compound	symmetry	functional	result
AuCrS2	P-3m1	GGA-PBE	D_calc 7.498 g/cm³; ⟨dNN⟩ 2.520 Å; cell length a 3.610 Å; c-axis lattice parameter 6.144 Å; average of the 6 shortest interatomic distances from the S site 2.598 Å
BaMgO4V	I4mm	DFT-LDA	D_calc 4.897 g/cm³; ⟨dNN⟩ 2.010 Å; cell length a 3.763 Å; c-axis lattice parameter 13.25 Å; average of the 9 shortest interatomic distances from the Mg site 2.508 Å